First-principles data

DFT-HSE06 gives Eu3MgPt4 [P4/mmm] a cell volume per atom of 22 Å³ per atom.
PET-OMat-S (machine-learned potential) gives HfPt6Ge6 [P6/mmm, no. 191] (remark: without LO-TO splitting) a maximum zone-center phonon frequency (no LO-TO splitting) of 255 cm⁻¹.
SevenNet-l3i5 (machine-learned potential) predicts that GaAl5P6 [P31m, no. 157] (uniaxial strain ε = -0.5% along [11-20]) has an E(ε) − E(0) of 0.187 meV atom⁻¹ and a uniaxial stress σ (positive in tension) of -0.572 GPa.
OFR2 gives Mg2IrZnO6 [R3, no. 146] a density of states within about 0.2 eV of the Fermi energy of 0.708 states/eV per atom.
vdW-DF-C09 gives CoAgCu3 [R3m, no. 160] ((0001) biaxial strain, ε = -1%) a density of states within about 0.2 eV of the Fermi energy of 0.589 states/eV per atom, a spin polarization near the Fermi level of -48.11 % and a largest single-site spin moment (m_max) of 1.538 μB.
rev-vdW-DF2 predicts that SnGeSSe [Pm, no. 6] ([100]–[001] shear strain: +2.25%) has a theoretical energy gap of 0.3 eV.
DFT-r2SCAN predicts that CaCoPt2Ga4 [R-3m] has a density of states within about 0.2 eV of the Fermi energy of 0.354 states/eV per atom, a spin polarization near the Fermi level of -12.18 % and a largest single-site spin moment (m_max) of 1.331 μB.
DFT-r2SCAN gives Co2PtNi3 [P3m1, no. 156] ((0001) biaxial strain, ε = -1.2%) a density of states within about 0.2 eV of the Fermi energy of 1.058 states/eV per atom, a spin polarization near the Fermi level of -74.42 % and a largest single-site spin moment (m_max) of 2.070 μB.